r2SCAN+rVV10 run on tetragonal NiMnLaP2 (P4/nmm) finished: net magnetization = 0.0 μB per atom